First-principles data

* antipolar ZrO2, orthorhombic, SG 61 (Pbca), in-plane cell vectors of the polar phase's (001) plane scaled by -1% biaxial strain, own orientation of lowest energy: DFT-r2SCAN (remark: not checked against measurements) total energy difference with respect to the Pca2_1 ferroelectric film -16.0 meV per formula unit
* Ba-doped, O-deficient tetragonal HfO2 (P42/nmc) with Ba on 3.12% of cation sites and compensating vacancies on 1.56% of O sites, lattice-matched to the polar phase's (001) plane under +2% biaxial strain, own minimum-energy orientation, cation disorder from a single Hf31BaO63 SQS: DFT (LDA) (remark: the same calculation in r2SCAN+rVV10 missed its lab check; the tetragonal cell is distorted, and is tetragonal only on average) total energy difference with respect to the Pca2_1 ferroelectric film 74.6 meV per formula unit
* monoclinic (P21/c) ZrO2 with Si on 6.25% of the cation sites, clamped to the polar phase's (111) plane at -1% biaxial strain, in its own lowest orientation, one quasi-random Zr30Si2O64 cell: r2SCAN+rVV10 (remark: not checked against measurements; the monoclinic phase is strongly distorted) total energy difference with respect to the Pca2_1 ferroelectric film 12.4 meV per formula unit
* Gd-doped, O-deficient tetragonal ZrO2 (P42/nmc) with Gd on 6.25% of cation sites and compensating vacancies on 1.56% of O sites, lattice-matched to the polar phase's (001) plane under -2% biaxial strain, own minimum-energy orientation, cation disorder from a single Zr30Gd2O63 SQS: DFT-r2SCAN (remark: the same calculation in r2SCAN+rVV10 missed its lab check) total energy difference with respect to the Pca2_1 ferroelectric film -7.1 meV per formula unit
* Ge-doped antipolar orthorhombic Pbca Hf0.5Zr0.5O2 with 6.25% of the cation sites occupied by Ge, lattice-matched to the polar phase's (111) plane under -2% biaxial strain, own minimum-energy orientation, cation disorder from a single Hf15Zr15Ge2O64 SQS: DFT (LDA) (remark: not checked against measurements) total energy difference with respect to the Pca2_1 ferroelectric film -17.2 meV per formula unit
* antipolar orthorhombic (Pbca) HfO2 with Si on 6.25% of the cation sites, clamped to the polar phase's (001) plane at -2% biaxial strain, in its own lowest orientation, one quasi-random Hf30Si2O64 cell: HSE06 on r2SCAN+rVV10 geometries (remark: not checked against measurements) total energy difference with respect to the Pca2_1 ferroelectric film -2.3 meV per formula unit
* vacancy-compensated Ca-doped Pca2₁ ZrO2, Ca on 3.12% of cation sites and vacancies on 1.56% of O sites, lattice-matched to the polar phase's (001) plane under +2% biaxial strain, own minimum-energy orientation, cation disorder from a single Zr31CaO63 SQS: DFT-PBEsol (remark: not checked against measurements) total energy difference with respect to the Pca2_1 ferroelectric film -13.4 meV per formula unit
* t-phase Hf0.5Zr0.5O2 (space group P42/nmc) with 6.25 cation% Ti, lattice-matched to the polar phase's (111) plane under +2% biaxial strain, own minimum-energy orientation, cation disorder from a single Hf15Zr15Ti2O64 SQS: r2SCAN+rVV10 (remark: this method missed its lab check; the tetragonal cell is distorted, and is tetragonal only on average) total energy difference with respect to the Pca2_1 ferroelectric film 17.9 meV per formula unit
* P21/c monoclinic phase of ZrO2 with Mg dopants at 3.12% of cation sites and charge-neutralizing O vacancies at 1.56% of sites, lattice-matched to the polar phase's (001) plane under +1% biaxial strain, own minimum-energy orientation, cation disorder from a single Zr31MgO63 SQS: HSE06 on r2SCAN+rVV10 geometries (remark: not checked against measurements) total energy difference with respect to the Pca2_1 ferroelectric film -54.4 meV per formula unit
* Sc-doped antipolar orthorhombic Pbca ZrO2 with 6.25% Sc on the cation sites and 1.56% charge-compensating O vacancies on the O sites, lattice-matched to the polar phase's (111) plane under -1% biaxial strain, own minimum-energy orientation, cation disorder from a single Zr30Sc2O63 SQS: r2SCAN+rVV10 (remark: not checked against measurements) total energy difference with respect to the Pca2_1 ferroelectric film -12.8 meV per formula unit
* monoclinic (P21/c) ZrO2 with Ti on 6.25% of the cation sites, clamped to the polar phase's (111) plane at +1% biaxial strain, in its own lowest orientation, one quasi-random Zr30Ti2O64 cell: DFT (LDA) (remark: not checked against measurements) total energy difference with respect to the Pca2_1 ferroelectric film 16.2 meV per formula unit
* P21/c monoclinic phase of ZrO2 with Al dopants at 6.25% of cation sites and charge-neutralizing O vacancies at 1.56% of sites, lattice-matched to the polar phase's (001) plane under -1% biaxial strain, own minimum-energy orientation, cation disorder from a single Zr30Al2O63 SQS: HSE06 on r2SCAN+rVV10 geometries (remark: not checked against measurements) total energy difference with respect to the Pca2_1 ferroelectric film -43.1 meV per formula unit